BaZnSi (#194) by r²SCAN => density ρ 4.75 g/cm3, energy above the convex hull of competing phases -30 meV per atom, atomization energy per atom 3.19 eV atom⁻¹, density of states at the Fermi energy 0.21 per eV per atom
CsTi3O6 (C2/m) by PBEsol => density ρ 4.28 g/cm3, energy above the convex hull of competing phases -2 meV per atom, density of states at the Fermi energy 0.43 per eV per atom
Ag14Sb12O37 (#143) by r²SCAN => density ρ 6.62 g/cm3, energy above the convex hull of competing phases 52 meV per atom, density of states at the Fermi energy 0.06 per eV per atom
La16Ni7VO24F16 (#2) by r²SCAN+U => density ρ 6.48 g/cm3, energy above the convex hull of competing phases 125 meV per atom
Y2Te3 (Fddd) by r²SCAN+rVV10 => density ρ 5.38 g/cm3, energy above the convex hull of competing phases -86 meV per atom, atomization energy per atom 4.92 eV atom⁻¹
Y2MgNiO6 (#11) by r²SCAN+U => density ρ 5.52 g/cm3, energy above the convex hull of competing phases 47 meV per atom
BeB2C2 (P-421m) by r²SCAN => density ρ 2.90 g/cm3, atomization energy per atom 6.22 eV atom⁻¹
K3CuTe2 (#167) by r²SCAN+rVV10 => density ρ 3.04 g/cm3, energy above the convex hull of competing phases 58 meV per atom, atomization energy per atom 2.88 eV atom⁻¹
KNa2Y3Hg4 (#129) by r²SCAN+rVV10 => density ρ 6.06 g/cm3, energy above the convex hull of competing phases 35 meV per atom, atomization energy per atom 2.31 eV atom⁻¹, density of states at the Fermi energy 0.61 per eV per atom
CeB2C2 (P4/mbm) by r²SCAN => density ρ 5.61 g/cm3, energy above the convex hull of competing phases -38 meV per atom, atomization energy per atom 6.83 eV atom⁻¹, density of states at the Fermi energy 0.38 per eV per atom
HgBeO2 (#122) by r²SCAN+rVV10 => density ρ 9.38 g/cm3, energy above the convex hull of competing phases 136 meV per atom, atomization energy per atom 4.18 eV atom⁻¹
SrBeF4 (Pnma) by r²SCAN => density ρ 3.94 g/cm3, energy above the convex hull of competing phases 12 meV per atom, atomization energy per atom 5.41 eV atom⁻¹
Pb3CdS4 (#12) by r²SCAN+rVV10 => density ρ 7.27 g/cm3, energy above the convex hull of competing phases 25 meV per atom, atomization energy per atom 3.54 eV atom⁻¹
BaMn(BO3)2 (R-3) by r²SCAN+rVV10 => density ρ 4.44 g/cm3, energy above the convex hull of competing phases 45 meV per atom, atomization energy per atom 6.20 eV atom⁻¹
SnGe7Te8 (R3m) by r²SCAN+rVV10 => density ρ 6.13 g/cm3, energy above the convex hull of competing phases 30 meV per atom, atomization energy per atom 3.31 eV atom⁻¹
Si5Se (#63) by r²SCAN+rVV10 => density ρ 2.84 g/cm3, energy above the convex hull of competing phases 37 meV per atom, atomization energy per atom 4.55 eV atom⁻¹
CaZr2C2O (P4/nmm) by r²SCAN => density ρ 5.45 g/cm3, energy above the convex hull of competing phases 81 meV per atom, atomization energy per atom 6.92 eV atom⁻¹, density of states at the Fermi energy 0.10 per eV per atom
columbite-type MgNb2O6 by r²SCAN => density ρ 4.98 g/cm3, energy above the convex hull of competing phases -57 meV per atom, atomization energy per atom 6.51 eV atom⁻¹ [expt.: density = 5.04 g/cm³ (columbite)]
Rb2Ca7 (#164) by r²SCAN+rVV10 => density ρ 1.71 g/cm3, energy above the convex hull of competing phases 72 meV per atom, atomization energy per atom 1.84 eV atom⁻¹, density of states at the Fermi energy 0.69 per eV per atom
Ti13Re3Pt16N6 (#221), without spin polarization by r²SCAN => density ρ 14.23 g/cm3, atomization energy per atom 6.42 eV atom⁻¹, density of states at the Fermi energy 0.737 per eV per atom
V7FeB8 (Pmm2) by r²SCAN => density ρ 5.83 g/cm3, energy above the convex hull of competing phases 34 meV per atom, atomization energy per atom 6.24 eV atom⁻¹, density of states at the Fermi energy 0.30 per eV per atom
Rb2TlBO3 (#198) by r²SCAN => density ρ 5.10 g/cm3, atomization energy per atom 4.46 eV atom⁻¹
NiZn2 (#194) by r²SCAN => density ρ 8.45 g/cm3, atomization energy per atom 2.65 eV atom⁻¹, density of states at the Fermi energy 0.451 per eV per atom
PbTe (#194) by r²SCAN+rVV10 => density ρ 6.56 g/cm3, energy above the convex hull of competing phases 168 meV per atom, atomization energy per atom 3.10 eV atom⁻¹ [expt.: PbTe (Fm-3m): cohesive energy = 465 kJ/mol, or 2.41 eV per atom (heats of formation); PbTe (altaite, Fm-3m): density = 8.16 g/cm³ (293 K)]